Relaxed structures from a DFT study of the reaction O-H* + Cu(acac)2 → O-Cu(acac)* + Hacac (first ligand exchange) on hydroxylated α-Al2O3(0001), with 15.3 bridging OH per nm²

They can include metastable forms and reference structures, such as a clean host or a free molecule. Learned potentials proposed many of the starting structures, and made any amorphous part.

A slab (Al49C5CuH27O86, net moment 1 μB), relaxed in r2SCAN+rVV10 with the first 35 atoms held:
168
Lattice="12.5758 0 0 -6.2879 10.891 0 0 0 25" pbc="T T F"
Al 0.001 0 6
Al 8.085 1.556 6
Al 3.594 3.112 6
Al -0.897 4.668 6
Al 7.187 6.224 6
Al 2.696 7.78 6
Al -1.796 9.335 6
O 11.002 0.59 6.137
O 1.299 1.069 6.137
O 3.871 1.453 6.137
O 6.511 2.146 6.137
O 9.383 2.625 6.137
O -0.621 3.009 6.137
O 2.019 3.702 6.137
O 4.892 4.181 6.137
O 7.464 4.565 6.137
O -2.472 5.258 6.137
O 0.401 5.737 6.137
O 2.972 6.121 6.137
O 5.612 6.814 6.137
O -4.091 7.293 6.137
O -1.519 7.677 6.137
O 1.121 8.369 6.137
O 3.994 8.848 6.137
O 6.565 9.233 6.137
O -3.37 9.925 6.137
O -0.498 10.404 6.137
O 2.074 10.789 6.137
Al 5.391 1.038 7.002
Al 0.899 2.594 7.002
Al 8.984 4.149 7.002
Al 4.492 5.705 7.002
Al 0.001 7.261 7.002
Al -4.491 8.817 7.002
Al 3.594 10.373 7.002
Al 2.695 0.519 7.278
Al 10.78 2.076 7.281
Al 6.29 3.632 7.28
Al 1.795 5.188 7.281
Al -2.692 6.741 7.281
Al 5.389 8.298 7.282
Al 0.9 9.853 7.281
O 4.275 0.066 8.284
O 6.788 0.559 8.279
O 9.598 0.931 8.279
O -0.213 1.618 8.277
O 2.3 2.113 8.275
O 5.105 2.487 8.28
O 7.866 3.177 8.279
O 10.38 3.671 8.275
O 0.616 4.043 8.28
O 3.378 4.736 8.277
O 5.891 5.229 8.277
O 8.699 5.602 8.277
O -1.116 6.29 8.278
O 1.4 6.784 8.277
O 4.208 7.157 8.283
O 6.97 7.846 8.283
O -3.093 8.34 8.278
O -0.283 8.714 8.277
O 2.48 9.4 8.282
O 4.992 9.892 8.279
O -4.775 10.27 8.281
Al 12.574 -0.001 9.148
Al 8.088 1.556 9.149
Al 3.591 3.116 9.133
Al -1.792 9.33 9.149
Al -0.902 4.667 9.165
Al 7.19 6.221 9.151
Al 2.693 7.777 9.161
Al 5.392 1.036 9.609
Al 0.895 2.605 9.609
Al 8.989 4.153 9.611
Al 4.488 5.714 9.614
Al -0.001 7.258 9.613
Al -4.495 8.813 9.609
Al 3.589 10.367 9.613
O -0.635 3.218 10.445
O 0.207 5.626 10.449
O 8.359 0.118 10.465
O 11.186 0.475 10.464
O 1.118 0.98 10.472
O 3.867 1.675 10.476
O 6.694 2.033 10.468
O 9.19 2.518 10.461
O 2.228 3.583 10.459
O 4.726 4.076 10.453
O 7.469 4.792 10.461
O -2.283 5.137 10.469
O 2.967 6.339 10.471
O 5.799 6.705 10.473
O 8.302 7.188 10.466
O -1.52 7.905 10.462
O 1.305 8.26 10.465
O 3.808 8.742 10.476
O 6.57 9.464 10.471
O -3.191 9.814 10.467
O -0.688 10.302 10.469
Al 2.69 0.51 11.355
Al 10.767 2.077 11.375
Al 6.313 3.637 11.383
Al 1.765 5.175 11.401
Al -2.679 6.727 11.383
Al 5.392 8.302 11.393
Al 0.9 9.846 11.387
Al 12.551 0.033 11.722
Al 8.06 1.57 11.721
Al 3.622 3.145 11.679
Al 7.173 6.251 11.723
Al 2.668 7.781 11.742
Al -1.825 9.358 11.722
Al -0.869 4.67 11.763
O 0.661 4.19 12.549
O 4.059 0.017 12.614
O 6.935 0.442 12.612
H 4.833 0.607 12.621
O 9.599 1.093 12.565
O -0.436 1.556 12.616
H 0.247 2.247 12.569
O 5.134 2.658 12.561
O 7.677 3.099 12.625
O -2.046 3.554 12.609
H 8.44 3.701 12.643
O 3.209 4.652 12.61
O 6.055 5.111 12.614
O 8.711 5.769 12.567
O -1.32 6.212 12.617
O 1.519 6.666 12.568
H -0.555 6.811 12.646
O 4.223 7.319 12.575
O 6.772 7.773 12.631
O -2.948 8.228 12.609
O -0.288 8.894 12.576
O 2.269 9.313 12.639
O 5.153 9.786 12.62
O -4.76 10.492 12.576
O 2.492 2.084 12.724
H 3.925 5.308 12.682
H 7.536 8.372 12.654
H 3.022 9.928 12.656
H 7.34 0.155 13.435
H 3.023 1.659 13.413
H -1.655 3.284 13.444
H 6.474 4.82 13.427
H -2.545 7.932 13.428
H 5.561 9.49 13.438
H 9.774 1.373 13.463
H 5.269 2.942 13.465
H 8.895 6.015 13.472
H 1.569 6.379 13.486
H 4.376 7.567 13.486
H -0.123 9.158 13.479
H -4.608 10.783 13.475
Cu 1.7 3.638 13.972
O 1.352 5.193 15.086
O 2.671 2.714 15.32
H 1.91 7.526 16.055
C 1.911 5.403 16.207
C 3.02 3.199 16.445
H 4.69 1.909 16.736
C 1.663 6.763 16.797
C 2.704 4.481 16.904
H 0.598 6.866 17.016
C 3.836 2.278 17.307
H 3.23 1.409 17.568
H 2.235 6.935 17.706
H 3.093 4.779 17.867
H 4.183 2.759 18.219

A slab (Al49C5CuH27O86, net moment 1 μB), relaxed in r2SCAN+rVV10 with the first 35 atoms held:
168
Lattice="12.5758 0 0 -6.2879 10.891 0 0 0 25" pbc="T T F"
Al 0.001 0 6
Al 8.085 1.556 6
Al 3.594 3.112 6
Al -0.897 4.668 6
Al 7.187 6.224 6
Al 2.696 7.78 6
Al -1.796 9.335 6
O 11.002 0.59 6.137
O 1.299 1.069 6.137
O 3.871 1.453 6.137
O 6.511 2.146 6.137
O 9.383 2.625 6.137
O -0.621 3.009 6.137
O 2.019 3.702 6.137
O 4.892 4.181 6.137
O 7.464 4.565 6.137
O -2.472 5.258 6.137
O 0.401 5.737 6.137
O 2.972 6.121 6.137
O 5.612 6.814 6.137
O -4.091 7.293 6.137
O -1.519 7.677 6.137
O 1.121 8.369 6.137
O 3.994 8.848 6.137
O 6.565 9.233 6.137
O -3.37 9.925 6.137
O -0.498 10.404 6.137
O 2.074 10.789 6.137
Al 5.391 1.038 7.002
Al 0.899 2.594 7.002
Al 8.984 4.149 7.002
Al 4.492 5.705 7.002
Al 0.001 7.261 7.002
Al -4.491 8.817 7.002
Al 3.594 10.373 7.002
Al 2.695 0.518 7.278
Al 10.78 2.076 7.281
Al 6.291 3.632 7.28
Al 1.795 5.188 7.281
Al -2.693 6.741 7.281
Al 5.389 8.298 7.281
Al 0.9 9.853 7.281
O 4.275 0.067 8.285
O 6.789 0.559 8.28
O 9.598 0.932 8.279
O -0.213 1.618 8.277
O 2.3 2.112 8.274
O 5.105 2.486 8.28
O 7.866 3.177 8.28
O 10.38 3.671 8.275
O 0.616 4.042 8.279
O 3.378 4.736 8.276
O 5.892 5.229 8.277
O 8.699 5.602 8.277
O -1.116 6.29 8.278
O 1.4 6.784 8.277
O 4.208 7.157 8.283
O 6.97 7.846 8.283
O -3.093 8.34 8.278
O -0.283 8.714 8.277
O 2.481 9.4 8.282
O 4.993 9.892 8.279
O -4.775 10.27 8.281
Al 12.574 -0.001 9.149
Al 8.088 1.556 9.15
Al 3.591 3.116 9.131
Al -1.792 9.33 9.149
Al -0.902 4.667 9.165
Al 7.19 6.221 9.151
Al 2.694 7.777 9.16
Al 5.392 1.036 9.609
Al 0.894 2.605 9.609
Al 8.989 4.153 9.612
Al 4.489 5.714 9.613
Al -0.001 7.259 9.612
Al -4.495 8.813 9.609
Al 3.59 10.368 9.613
O -0.634 3.218 10.447
O 0.206 5.624 10.447
O 8.359 0.118 10.466
O 11.187 0.475 10.465
O 1.118 0.98 10.473
O 3.867 1.675 10.476
O 6.694 2.033 10.469
O 9.19 2.518 10.462
O 2.227 3.583 10.458
O 4.727 4.075 10.451
O 7.469 4.792 10.462
O -2.283 5.137 10.47
O 2.968 6.34 10.468
O 5.8 6.704 10.472
O 8.303 7.188 10.466
O -1.52 7.905 10.462
O 1.306 8.263 10.463
O 3.808 8.743 10.477
O 6.57 9.464 10.471
O -3.191 9.813 10.467
O -0.688 10.302 10.47
Al 2.69 0.51 11.356
Al 10.768 2.078 11.377
Al 6.313 3.636 11.383
Al 1.764 5.177 11.395
Al -2.679 6.727 11.384
Al 5.393 8.302 11.393
Al 0.9 9.846 11.387
Al 12.551 0.033 11.723
Al 8.061 1.57 11.722
Al 3.621 3.145 11.675
Al 7.173 6.251 11.724
Al 2.669 7.781 11.741
Al -1.825 9.358 11.723
Al -0.868 4.669 11.765
O 4.058 0.017 12.614
O 6.937 0.441 12.614
H 4.832 0.608 12.624
O 9.6 1.094 12.566
O -0.436 1.555 12.618
H 0.248 2.245 12.579
O 5.132 2.659 12.563
O 7.675 3.098 12.627
O -2.045 3.554 12.61
H 8.437 3.702 12.645
O 0.661 4.194 12.555
O 3.214 4.658 12.598
O 6.053 5.112 12.614
O 8.711 5.769 12.568
O -1.319 6.212 12.617
O 1.515 6.668 12.555
H -0.556 6.814 12.64
O 4.223 7.317 12.574
O 6.771 7.772 12.632
O -2.946 8.228 12.61
O -0.288 8.895 12.577
O 2.269 9.311 12.642
O 5.153 9.785 12.62
O -4.759 10.491 12.575
O 2.49 2.086 12.726
H 3.93 5.315 12.671
H 7.536 8.372 12.655
H 3.023 9.926 12.658
H 7.346 0.151 13.433
H 3.027 1.67 13.415
H -1.655 3.285 13.446
H 6.465 4.824 13.432
H -2.543 7.933 13.431
H 5.56 9.491 13.439
H 9.775 1.373 13.465
H 5.261 2.958 13.463
H 8.896 6.013 13.473
H 1.531 6.373 13.472
H 4.389 7.553 13.486
H -0.126 9.162 13.481
H -4.604 10.776 13.475
Cu 1.733 3.672 13.963
O 1.464 5.282 15.042
O 2.848 2.852 15.27
H 2.328 7.738 15.37
C 2.342 5.67 15.875
H 5.229 2.229 16.113
C 3.525 3.509 16.125
C 2.246 7.118 16.269
C 3.351 4.865 16.421
H 1.258 7.309 16.692
C 4.58 2.717 16.844
H 3.012 7.41 16.985
H 4.02 5.314 17.142
H 4.098 1.922 17.418
H 5.178 3.331 17.514

A slab (Al49C5CuH27O86, net moment 1 μB), relaxed in r2SCAN+rVV10 with the first 35 atoms held:
168
Lattice="12.5758 0 0 -6.2879 10.891 0 0 0 25" pbc="T T F"
Al 0.001 0 6
Al 8.085 1.556 6
Al 3.594 3.112 6
Al -0.897 4.668 6
Al 7.187 6.224 6
Al 2.696 7.78 6
Al -1.796 9.335 6
O 11.002 0.59 6.137
O 1.299 1.069 6.137
O 3.871 1.453 6.137
O 6.511 2.146 6.137
O 9.383 2.625 6.137
O -0.621 3.009 6.137
O 2.019 3.702 6.137
O 4.892 4.181 6.137
O 7.464 4.565 6.137
O -2.472 5.258 6.137
O 0.401 5.737 6.137
O 2.972 6.121 6.137
O 5.612 6.814 6.137
O -4.091 7.293 6.137
O -1.519 7.677 6.137
O 1.121 8.369 6.137
O 3.994 8.848 6.137
O 6.565 9.233 6.137
O -3.37 9.925 6.137
O -0.498 10.404 6.137
O 2.074 10.788 6.137
Al 5.39 1.038 7.002
Al 0.899 2.594 7.002
Al 8.984 4.149 7.002
Al 4.492 5.705 7.002
Al 0.001 7.261 7.002
Al -4.49 8.817 7.002
Al 3.594 10.373 7.002
Al 2.696 0.517 7.282
Al 10.779 2.073 7.281
Al 6.291 3.63 7.281
Al 1.796 5.19 7.279
Al -2.694 6.744 7.28
Al 5.391 8.298 7.281
Al 0.898 9.855 7.283
O 4.271 0.072 8.286
O 6.785 0.562 8.279
O 9.6 0.933 8.279
O -0.213 1.617 8.283
O 2.295 2.116 8.285
O 5.103 2.492 8.283
O 7.87 3.175 8.283
O 10.384 3.666 8.278
O 0.613 4.04 8.279
O 3.377 4.732 8.277
O 5.892 5.224 8.279
O 8.702 5.597 8.279
O -1.119 6.29 8.271
O 1.399 6.785 8.276
O 4.211 7.156 8.274
O 6.975 7.841 8.282
O -3.091 8.34 8.279
O -0.288 8.716 8.277
O 2.48 9.403 8.278
O 4.994 9.892 8.276
O -4.773 10.268 8.281
Al 3.593 3.116 9.144
Al -0.903 4.671 9.143
Al 6.289 10.882 9.148
Al 8.087 1.551 9.157
Al 7.195 6.218 9.152
Al 2.697 7.786 9.16
Al -1.796 9.338 9.163
Al 5.386 1.041 9.618
Al 0.896 2.588 9.607
Al 8.983 4.14 9.615
Al 4.498 5.713 9.599
Al -0.005 7.276 9.604
Al -4.484 8.807 9.615
Al 3.586 10.366 9.614
O 0.189 5.623 10.429
O 2.979 6.351 10.437
O 8.359 0.129 10.457
O 11.19 0.462 10.47
O 1.112 0.961 10.48
O 3.854 1.692 10.476
O 6.689 2.043 10.471
O 9.201 2.515 10.474
O -0.617 3.202 10.476
O 2.194 3.614 10.476
O 4.699 4.087 10.474
O 7.466 4.784 10.466
O -2.283 5.124 10.469
O 5.806 6.693 10.464
O 8.315 7.18 10.473
O -1.516 7.892 10.465
O 1.301 8.272 10.454
O 3.809 8.737 10.463
O 6.565 9.44 10.462
O -3.182 9.802 10.474
O -0.693 10.304 10.468
Al 1.763 5.27 11.319
Al 2.7 0.506 11.379
Al 10.78 2.043 11.397
Al 6.293 3.631 11.396
Al -2.659 6.726 11.395
Al 5.381 8.27 11.384
Al 0.902 9.875 11.4
Al 8.064 1.579 11.737
Al 3.573 3.158 11.703
Al -0.907 4.628 11.717
Al 7.189 6.238 11.721
Al -1.787 9.346 11.749
Al 6.258 10.856 11.717
Al 2.645 7.788 11.755
O 4.047 0.007 12.613
O 6.914 0.477 12.58
O 9.605 1.082 12.563
O 2.377 2.084 12.62
O 5.082 2.684 12.583
O 7.661 3.105 12.633
O -2.016 3.51 12.619
O 0.67 4.286 12.61
O 3.193 4.724 12.623
O 6.046 5.118 12.605
H 3.955 5.339 12.594
O 8.73 5.756 12.572
O -1.286 6.147 12.624
O 1.502 6.671 12.564
O 4.212 7.295 12.561
O 6.774 7.751 12.628
O -2.894 8.198 12.635
H 7.524 8.369 12.642
O -0.248 9.004 12.631
O 2.286 9.337 12.608
O 5.137 9.734 12.606
H 3.04 9.946 12.632
O -4.757 10.439 12.559
H 4.815 0.602 12.66
O -0.448 1.45 12.673
H 1.081 3.413 12.67
H 8.406 3.729 12.655
H -0.42 6.589 12.665
H 0.391 1.913 12.757
H 0.173 8.192 12.937
H 7.143 0.104 13.434
H 6.415 4.84 13.446
H -2.461 7.928 13.45
H 5.515 9.455 13.443
H 9.774 1.301 13.479
H 2.725 1.859 13.488
H 5.23 2.942 13.492
H -1.638 3.267 13.467
H 8.891 6.027 13.475
H 4.355 7.547 13.473
H -4.539 10.584 13.478
Cu 1.956 5.564 14.037
O 2.466 4.237 15.306
O 1.036 6.673 15.3
C 2.114 4.235 16.529
C 0.864 6.377 16.519
H -0.903 7.516 16.827
H 2.177 2.137 16.879
C 1.351 5.224 17.156
C 2.585 3.048 17.323
H 3.672 2.978 17.255
C 0.066 7.377 17.309
H 0.576 8.341 17.277
H 1.127 5.096 18.206
H -0.079 7.075 18.344
H 2.289 3.099 18.368

A slab (Al49C5CuH27O86, net moment 1 μB), relaxed in r2SCAN+rVV10 with the first 35 atoms held:
168
Lattice="12.5758 0 0 -6.2879 10.891 0 0 0 25" pbc="T T F"
Al 0.001 0 6
Al 8.085 1.556 6
Al 3.594 3.112 6
Al -0.897 4.668 6
Al 7.187 6.224 6
Al 2.696 7.78 6
Al -1.796 9.335 6
O 11.002 0.59 6.137
O 1.299 1.069 6.137
O 3.871 1.453 6.137
O 6.511 2.146 6.137
O 9.383 2.625 6.137
O -0.621 3.009 6.137
O 2.019 3.702 6.137
O 4.892 4.181 6.137
O 7.464 4.565 6.137
O -2.472 5.258 6.137
O 0.401 5.737 6.137
O 2.972 6.121 6.137
O 5.612 6.814 6.137
O -4.091 7.293 6.137
O -1.519 7.677 6.137
O 1.121 8.369 6.137
O 3.994 8.848 6.137
O 6.565 9.233 6.137
O -3.37 9.925 6.137
O -0.498 10.404 6.137
O 2.074 10.789 6.137
Al 5.391 1.038 7.002
Al 0.899 2.594 7.002
Al 8.984 4.149 7.002
Al 4.492 5.705 7.002
Al 0.001 7.261 7.002
Al -4.49 8.817 7.002
Al 3.594 10.373 7.002
Al 2.695 0.518 7.278
Al 10.78 2.077 7.282
Al 6.291 3.632 7.281
Al 1.795 5.188 7.281
Al -2.693 6.741 7.281
Al 5.39 8.298 7.282
Al 0.9 9.854 7.28
O 4.277 0.066 8.279
O 6.791 0.561 8.281
O 9.599 0.933 8.28
O -0.215 1.619 8.278
O 2.299 2.113 8.273
O 5.108 2.491 8.278
O 7.868 3.177 8.282
O 10.38 3.671 8.277
O 0.616 4.044 8.281
O 3.378 4.735 8.28
O 5.889 5.226 8.281
O 8.698 5.6 8.28
O -1.118 6.291 8.276
O 1.401 6.784 8.276
O 4.207 7.156 8.284
O 6.969 7.843 8.283
O -3.093 8.339 8.278
O -0.283 8.715 8.277
O 2.481 9.402 8.281
O 4.993 9.892 8.279
O -4.774 10.267 8.278
Al 0.001 -0.001 9.148
Al 3.592 3.111 9.13
Al -1.795 9.333 9.149
Al 8.091 1.558 9.153
Al -0.903 4.669 9.167
Al 7.189 6.219 9.155
Al 2.693 7.779 9.154
Al 5.398 1.035 9.606
Al 0.892 2.6 9.612
Al 8.987 4.152 9.617
Al 4.487 5.709 9.616
Al -0.005 7.268 9.607
Al -4.494 8.81 9.609
Al 3.593 10.372 9.613
O 0.2 5.64 10.439
O 8.363 0.122 10.468
O 11.184 0.473 10.471
O 1.117 0.966 10.459
O 3.875 1.669 10.454
O 6.693 2.035 10.474
O 9.198 2.522 10.471
O -0.627 3.224 10.456
O 2.223 3.587 10.461
O 4.71 4.081 10.476
O 7.462 4.787 10.468
O -2.285 5.135 10.475
O 2.968 6.334 10.477
O 5.797 6.7 10.476
O 8.3 7.183 10.467
O -1.522 7.905 10.46
O 1.31 8.265 10.458
O 3.813 8.741 10.472
O 6.569 9.455 10.466
O -3.188 9.811 10.465
O -0.684 10.3 10.466
Al 2.692 0.506 11.36
Al 10.781 2.079 11.395
Al 6.303 3.633 11.401
Al 1.745 5.192 11.37
Al -2.685 6.727 11.384
Al 5.398 8.294 11.392
Al 0.901 9.85 11.386
Al 12.558 0.017 11.716
Al 8.065 1.575 11.722
Al 3.604 3.113 11.672
Al 7.169 6.242 11.73
Al 2.686 7.803 11.728
Al -1.821 9.349 11.72
Al -0.876 4.677 11.772
O 6.937 0.444 12.612
H 4.85 0.587 12.624
O 9.598 1.107 12.59
O -0.42 1.534 12.609
O 2.491 1.999 12.627
H 0.286 2.199 12.621
O 5.114 2.666 12.578
O 7.673 3.098 12.632
O -2.008 3.545 12.647
O 0.667 4.269 12.556
O 6.041 5.11 12.625
O 8.709 5.759 12.567
O -1.327 6.223 12.617
O 1.529 6.699 12.557
H -0.569 6.831 12.635
O 4.219 7.314 12.584
O 6.773 7.766 12.632
O -2.951 8.224 12.604
O -0.28 8.887 12.571
O 2.276 9.325 12.631
O 5.158 9.774 12.625
O -4.76 10.457 12.574
O -2.211 10.885 12.621
H 8.427 3.712 12.653
O 3.148 4.609 12.673
H 7.536 8.369 12.654
H 3.02 9.95 12.665
H 3.871 5.25 12.817
H 2.995 1.604 13.348
H 7.345 0.159 13.433
H 6.447 4.822 13.446
H -2.56 7.93 13.431
H 5.59 9.466 13.426
H 9.726 1.478 13.464
H 5.194 2.971 13.483
H -1.556 3.303 13.465
H 8.902 5.987 13.476
H 1.636 6.464 13.477
H 4.365 7.612 13.482
H -0.122 9.159 13.474
H -4.616 10.765 13.471
Cu 1.774 3.842 13.968
H 11.528 0.775 14.986
O 0.335 3.107 15.032
O 3.13 3.259 15.195
H 4.819 1.15 15.506
C 0.515 2.011 15.643
C 2.985 2.161 15.831
C 11.847 1.223 15.934
C 1.768 1.495 16.021
H 11.055 1.896 16.264
C 4.255 1.553 16.354
H 1.786 0.56 16.563
H 12.004 0.439 16.673
H 4.868 2.327 16.817
H 4.071 0.748 17.063

A slab (Al49C5CuH27O86, net moment 1 μB), relaxed in r2SCAN+rVV10 with the first 35 atoms held:
168
Lattice="12.5758 0 0 -6.2879 10.891 0 0 0 25" pbc="T T F"
Al 0.001 0 6
Al 8.085 1.556 6
Al 3.594 3.112 6
Al -0.897 4.668 6
Al 7.187 6.224 6
Al 2.696 7.78 6
Al -1.796 9.335 6
O 11.002 0.59 6.137
O 1.299 1.069 6.137
O 3.871 1.453 6.137
O 6.511 2.146 6.137
O 9.383 2.625 6.137
O -0.621 3.009 6.137
O 2.019 3.702 6.137
O 4.892 4.181 6.137
O 7.464 4.565 6.137
O -2.472 5.258 6.137
O 0.401 5.737 6.137
O 2.972 6.121 6.137
O 5.612 6.814 6.137
O -4.091 7.293 6.137
O -1.519 7.677 6.137
O 1.121 8.369 6.137
O 3.994 8.848 6.137
O 6.565 9.233 6.137
O -3.37 9.925 6.137
O -0.498 10.404 6.137
O 2.074 10.789 6.137
Al 5.391 1.038 7.002
Al 0.899 2.594 7.002
Al 8.984 4.149 7.002
Al 4.492 5.705 7.002
Al 0.001 7.261 7.002
Al -4.491 8.817 7.002
Al 3.594 10.373 7.002
Al 2.696 0.519 7.28
Al 10.78 2.076 7.282
Al 6.289 3.63 7.28
Al 1.796 5.188 7.281
Al -2.693 6.742 7.28
Al 5.389 8.298 7.28
Al 0.899 9.853 7.282
O 4.274 0.063 8.279
O 6.788 0.558 8.277
O 9.599 0.934 8.28
O -0.216 1.621 8.281
O 2.297 2.115 8.278
O 5.104 2.486 8.275
O 7.868 3.178 8.281
O 10.382 3.671 8.278
O 0.615 4.043 8.278
O 3.376 4.735 8.278
O 5.89 5.229 8.279
O 8.699 5.6 8.279
O -1.115 6.289 8.277
O 1.402 6.782 8.277
O 4.209 7.159 8.279
O 6.968 7.843 8.283
O -3.095 8.337 8.277
O -0.285 8.712 8.275
O 2.484 9.401 8.284
O 4.992 9.893 8.283
O -4.775 10.268 8.279
Al 0.003 0.002 9.149
Al 3.593 3.113 9.144
Al 7.189 6.22 9.148
Al 8.085 1.555 9.151
Al -0.896 4.669 9.153
Al 2.697 7.775 9.156
Al -1.796 9.33 9.151
Al 5.385 1.035 9.607
Al 0.899 2.601 9.616
Al 8.982 4.151 9.613
Al 4.485 5.702 9.606
Al -0.003 7.261 9.612
Al -4.493 8.813 9.609
Al 3.589 10.374 9.615
O 4.709 4.062 10.448
O 1.303 8.272 10.447
O 8.359 0.126 10.462
O 11.184 0.477 10.475
O 1.112 0.964 10.468
O 3.86 1.664 10.456
O 6.694 2.032 10.461
O 9.195 2.523 10.47
O -0.621 3.228 10.464
O 2.203 3.594 10.475
O 7.455 4.79 10.464
O -2.288 5.141 10.468
O 0.214 5.633 10.456
O 2.991 6.353 10.47
O 5.778 6.706 10.479
O 8.294 7.183 10.467
O -1.527 7.898 10.457
O 3.808 8.747 10.494
O 6.564 9.457 10.462
O -3.191 9.805 10.47
O -0.692 10.298 10.462
Al 2.693 0.501 11.387
Al 10.779 2.079 11.392
Al 6.286 3.619 11.381
Al 1.795 5.218 11.422
Al -2.685 6.731 11.391
Al 5.394 8.303 11.367
Al 0.888 9.865 11.378
Al 12.553 0.028 11.72
Al 8.061 1.582 11.725
Al 3.561 3.091 11.7
Al -0.898 4.681 11.725
Al 7.165 6.241 11.717
Al 2.616 7.801 11.732
Al -1.82 9.342 11.727
O 5.111 2.64 12.549
H 4.135 5.104 12.5
O -0.269 8.877 12.543
O 6.921 0.458 12.598
H 4.825 0.581 12.645
O 9.601 1.098 12.572
O -0.419 1.544 12.634
O 2.447 1.984 12.62
H 0.324 2.173 12.648
O 7.65 3.105 12.626
O -2.038 3.554 12.61
O 0.638 4.223 12.585
O 3.278 4.641 12.595
O 5.989 5.125 12.565
O 8.696 5.76 12.571
O -1.312 6.202 12.622
O 1.603 6.639 12.633
O 6.744 7.756 12.618
O -2.942 8.21 12.614
H 7.497 8.373 12.645
O 2.251 9.348 12.622
O 5.162 9.766 12.633
H 2.99 9.978 12.633
O -4.775 10.424 12.571
O -2.224 10.866 12.626
H 8.392 3.733 12.654
H -0.528 6.78 12.664
O 4.125 7.382 12.756
H 7.284 0.155 13.433
H 2.867 1.705 13.438
H -1.642 3.288 13.443
H -2.539 7.919 13.436
H 4.3 8.027 13.447
H 5.65 9.491 13.416
H 9.767 1.36 13.477
H 5.273 2.857 13.467
H 0.747 4.612 13.466
H 6.234 4.931 13.471
H 8.864 6.01 13.479
H -0.043 8.994 13.464
H -4.598 10.699 13.47
Cu 2.793 6.243 14.02
H 0.707 2.596 15.016
O 1.526 5.153 15.053
O 4.19 6.01 15.288
C 1.957 4.156 15.716
H 6.369 4.511 15.885
C 0.95 3.071 15.973
C 4.285 4.961 15.998
C 3.268 4.015 16.19
H 0.029 3.511 16.358
H 1.315 2.314 16.665
C 5.624 4.747 16.651
H 3.497 3.145 16.79
H 5.944 5.673 17.13
H 5.608 3.939 17.38
